Calculated properties

When the aqueous cleavage of the Ge-O bond of Ge(OH)3-OGe(OH)3 (a cluster model of GeO2) by HF with H3O⁺ (3 further explicit waters, etchant at 1 mol/L, its parts already together, associative path) is calculated with LC-ωPBE-D3(BJ)/SMD//B3LYP-D4 (remark: this method missed its lab check; the change with temperature is unreliable), the log₁₀(k_TST/s⁻¹) per bond (80 °C, [preassociated etchant] = 1 M) is 5.0.
We ran rev-vdW-DF2//r2SCAN+rVV10 on the reaction O-SiHCl2* + H2O + H2O → O-SiHCl(OH)* + HCl + H2O (co-reactant's ligand exchange; following O-H* + SiHCl3 → O-SiHCl2* + HCl; the grafted Si is bonded to one O of the surface) on α-cristobalite SiO2(101) with 4.9 single silanols per nm² (1.63 nm² cell) (remark: not checked against measurements) and found that its energy of co-adsorbing both molecules ahead of reaction (negative when bound) is -1.22 eV, its E_rxn (separated products vs. separated reactants) is -0.33 eV, its energy of reaction from isolated reactants to isolated products, at the best site identified is -0.37 eV, its product-complex energy relative to the separated reactants (products adsorbed, not yet desorbed) is -1.15 eV and its energy cost of releasing both volatile products from the surface into the gas phase is 0.82 eV.
When gaseous Si(NHMe) (name: (methylamido)silicon) is calculated with binary-encounter-Bethe (BEB) theory on Hartree-Fock orbitals with an ωB97M-V threshold (remark: not checked against measurements), the total electron-impact ionization cross section at 50 eV is 9.03 Å², the total electron-impact ionization cross section at 70 eV is 9.13 Å², the total electron-impact ionization cross section at 100 eV is 8.57 Å², the total electron-impact ionization cross section at 200 eV is 6.50 Å², the total electron-impact ionization cross section at 500 eV is 3.69 Å² and the total electron-impact ionization cross section at 1000 eV is 2.21 Å².
When YAu in Cmcm (r2SCAN structure, axes a < c < b) is calculated with r2SCAN + Boltzmann transport with a constant mean free path (remark: this method missed its lab check; the mean Hall coefficient's sign depends on the scattering that is assumed; the bands' parts of the mean Hall coefficient nearly cancel, so unequal scattering could change even its sign), the ordinary Hall coefficient R0 at 295 K in a weak field parallel to a (negative for electron-like carriers) is -2.47 ×10⁻¹⁰ m³/C, the ordinary RH (B ∥ b, B → 0, 295 K) is 0.161 ×10⁻¹⁰ m³/C, the ordinary Hall coefficient R0 in the low-field limit (T = 295 K, H ∥ c, negative for electrons) is 1.74 ×10⁻¹⁰ m³/C and the directionally averaged low-field Hall coefficient R0 at T = 295 K is -0.190 ×10⁻¹⁰ m³/C.
When RuO4 adsorbed on a full inhibitor layer of acetic acid (bound by AcOH → C2H3O2* + ½ H2; 7.6 per nm²) on bare (0001) face of ruthenium (1.57 nm² cell, gas at 10 Pa) is calculated with transition-state theory on r2SCAN+rVV10 (remark: not checked against measurements; each molecule is taken to wait as the bound ion; the adsorbed precursor is ionized, so this holds only at about one per cell; with estimated vibrations), the log₁₀ of the equilibrium fractional surface coverage of the undissociated molecule at 250 °C, reactions excluded is -1.2.
When HfCl4 adsorbed on a full inhibitor layer of HCOOH (bound by HCOOH + NH2* → CHO2* + NH3; 4.3 per nm²), less one molecule per cell, on amorphous Si3N4, surface groups: 4.3 NH2/nm² + 4.3 NH/nm² (1.16 nm² cell, gas at 10 Pa) is calculated with transition-state theory on r2SCAN+rVV10 (remark: not checked against measurements; one patch of a glass that a learned potential made; the slab has a lower form; with estimated vibrations), the log₁₀ of the equilibrium fractional surface coverage of the undissociated molecule at 250 °C, reactions excluded is 0.0.
We ran HSE06+D3(BJ)//r2SCAN+rVV10 on a 6-atom Pd cluster on bare GaN(10-10) (unreacted with the surface) (remark: the same calculation in r2SCAN+rVV10 missed its lab check; a larger cell may hold a lower, longer shape) and found that its energy of the heaped or upright form less the flat-lying form is 0.13 eV.
When the reaction 2 P (top layer) → P2(g) + a dimer vacancy (desorption of a group V dimer) at the two atoms of one dimer (bare P and bare P) on clean Si(001)-2×1, strained by −3.0% in its plane, with its top layer of P (2.22 nm² cell) is calculated with HSE06-D3(BJ)//r2SCAN+rVV10 (remark: not checked against measurements; for the first to leave a perfect terrace; no saddle was found), the activation energy is 6.66 eV.
We ran DFT (r2SCAN) on an In atom (bonded to 5 O; 3.59 Å from the defect) at an O vacancy holding one H (charge -1; as H on metal; the missing O was bonded to 2 In, 1 Ga and 1 Zn; nearest metals Ga at 1.8 Å, Zn at 1.9 Å, In at 2.3 Å, In at 3.5 Å and In at 3.6 Å) in amorphous phase of InGaZnO4 (270 K/ps quench) (remark: not checked against measurements; a learned potential made the glass; metals trap two of the electrons, and in HSE06 such forms are almost never as stable as charge +1; includes a lasting rearrangement of the glass; without the cell's charged background, about 0.2 eV higher per unit of positive charge; with the core hole its sign may differ) and found that its In 1s binding energy shift in the initial-state approximation, relative to the In mean in the pristine film is -0.14 eV and its initial-state chemical shift of the In 1s XPS binding energy from the same atom's defect-free value is -0.08 eV.
We ran HISS on In on Zr's site in monoclinic ZrO2 in P21/c (net spin 2 μB at charge +1 and 1 μB at charge 0) (remark: the same atoms are lower as another defect; the host itself traps this carrier about as well; this method missed its lab check) and found that its (+1/0) level relative to the valence band maximum is 0.97 eV and its (+1/0) level's depth below the conduction band minimum is 5.16 eV.
We ran r2SCAN+rVV10 on Pca2₁ HfO2 with 6.25% Sc on cation sites, compensated by vacancies on 1.56% of O sites ((001) film at -3% biaxial strain, one quasi-random Hf30Sc2O63 cell, single domain, axis 1 the long one and 3 along the polarization as counted from fluorite) (remark: not checked against measurements) and found that its second-order elastic constant C44 is 96 GPa, its second-order elastic constant C55 is 107 GPa and its second-order elastic constant C66 is 153 GPa.
We ran PBEsol ΔSCF on r2SCAN+rVV10 geometries on a surface Ir atom (bonded to 9 Ir, and to N and Hf of the adsorbate; 0.2 Å above the adsorbate-free surface's top heavy atom; one of 2 alike) beside the adsorbed product of the step Hf(NMe2)4 → Hf(NMe2)3* + NMe2* on adsorbate-free Ir (111) facet (coverage 0.98 per nm²) (remark: its lab check passed, but had no case like this; the product may have lower forms) and found that its Ir 4f7/2 XPS peak position on a Fermi-referenced binding-energy scale calibrated with one measured line is 60.63 eV and its iridium 4f7/2 core-electron binding energy shift (ΔCEBE) from the same level in the substrate is -0.18 eV.